ditantalum carbide (Ta₂C) in P-3m1, diffusion of interstitial oxygen, rate-limiting saddle for three-dimensional diffusion, O bonded to 6 Ta, with host C atoms pushed off their ideal sites / r²SCAN / Bader charge on O: -1.41 e / QTAIM atomic basin volume of O: 9.4 Å^3
Si3N4 on the polar faces of Al0.25Ga0.75N, Ga atom (bonded to 3 N at 1.88 to 1.89 Å; 0.0 Å from the defect's centre; 1.1 Å into the Al0.25Ga0.75N from the interface at the metal face (0001) of Al0.25Ga0.75N) at a Ga dangling bond (backed by three N) (charge +1; 1.1 Å into the Al0.25Ga0.75N from the interface at the metal face (0001) of Al0.25Ga0.75N) in a stack / PBEsol ΔSCF on HSE06 geometries (remark: atoms' shifts narrowly missed their lab check; one small model of the interface) / ΔEB(Ga 2p) with respect to the mean EB inside the Al₀.₂₅Ga₀.₇₅N without the defect: 1.18 eV / initial-state (IS) core-level shift ΔEIS of Ga 2p, with the mean binding energy inside the defect-free Al₀.₂₅Ga₀.₇₅N taken as zero: 1.19 eV / total Ga 2p BE shift minus its initial-state part (ref. mean line inside defect-free Al₀.₂₅Ga₀.₇₅N): -0.01 eV
zinc-blende boron monophosphide in F-43m, Cr(B), charge -1, defect conc. 1E20 cm-3, w/o free-carrier scattering / r²SCAN + T-matrix and Boltzmann transport (remark: this method missed its lab check on dopants that give free carriers) / lattice thermal conductivity κL at 200 K: 274 W/m·K / lattice thermal conductivity κL at 400 K: 128 W/m·K / lattice thermal conductivity κL at 600 K: 90.5 W/m·K
product complex of the gas-phase ligand exchange Ni(tmeda)Cl2 + AlI3 → Ni(tmeda)ClI + AlClI2, triplet; tmeda: tetramethylethylenediamine / ωB97M-V//ωB97X-D3(BJ) (remark: not checked against measurements) / H − H(separated reactants) at 298 K: -167.2 kJ mol⁻¹
I-adsorbed Rh(111) (θ = 5.4 I/nm², initially adsorbate-free surface), 0.75 nm² slab cell / r²SCAN+rVV10 (remark: r2SCAN+rVV10's magnetism here may be an artefact) / pre-modification mean Bader charge of surface Rh that becomes bonded to 1 added I: -0.05 e / avg. Bader partial charge, surface Rh carrying 1 added I, after modification: 0.01 e / average backbond length to Rh before the modification for surface Rh bound to 1 of the added I (intact backbonds only): 2.668 Å / dbb(Rh–Rh), mean over intact back bonds, after modification, surface Rh bonded to 1 added I: 2.670 Å
copper dialuminide (CuAl₂) in I4/mcm, freestanding 0.75-nm-thick (101)-oriented thin film, 12-atomic-layer slab, both surfaces Al-terminated, unrelaxed spacing of 0.34 Å to the subsurface Cu layer, ordered N adlayer (4.3 atoms/nm²) on the top surface, T = 300 K, transport along [1-1-1] / RPBE on rescaled r²SCAN geometries (remark: not checked against measurements; partly reconstructed from the ideal cut) / ballistic-limit G/W: 4.19 G₀/nm / ballistic conductance per unit cross-sectional area: 0.425 ×10¹⁵ S/m² / ratio of ballistic conductance per cross-sectional area to that of the bulk: 0.438 / σ/σ_bulk (same constant τ): 0.284 / G_bal/G_bal,clean along the same crystal direction: 0.669
5 Ti(N(CH₃)₂)4 + 9 SiH₂I₂ → Ti₅Si₃ + 6 SiHI₃ + 20 CH₃NCH₂ + 16 H₂ (Ti₅Si₃ solid, all other species gaseous) / RPBE//rev-vdW-DF2 (remark: this method missed its lab check, putting depositions too far uphill) / electronic contribution to the reaction energy: 21.89 eV / free energy change of the reaction at 200 °C, 1 bar of each gas: 0.41 eV / free energy change of the reaction at 300 °C, 1 bar of each gas: -3.33 eV / free energy change of the reaction at 400 °C, 1 bar of each gas: -7.11 eV
reaction of Si(OH)₃-OH with OH⁻ in water that cleaves its Si-O bond, extra explicit waters: 6, etchant: 1 M, mechanism: associative / PBE0-D3(BJ)/SMD//B3LYP-D4 (remark: this method missed its lab check) / reactant-complex free energy at 25 °C, referenced to the free reactants: -21.2 kJ mol⁻¹ / activation free energy ΔG‡ from the isolated reactants to TS1 at 25 °C (H transfer with formation of the Si-O bond): 36.9 kJ mol⁻¹ / free energy ΔG of the reaction intermediate referenced to infinitely separated reactants (adduct, 25 °C): 9.1 kJ mol⁻¹ / G_rel of transition state 2 (H transfer and Si–O bond rupture, 25 °C, zero at the isolated reactants): 41.1 kJ mol⁻¹ / Gibbs free energy change from the separated reactants to the product complex at 25 °C: -21.5 kJ mol⁻¹